Calculated properties

Crystal & Symmetry & Functional & Remark & Energy of mixing from Pt2Si and Pd2Si in the I4/mmm structure [meV/atom] \\
\hline
Pd$_5$Pt$_3$Si$_4$ & I$\bar{4}$2m, tetragonal & MACE-MPA-0 (machine-learned potential) & doubtful & -13.39 \\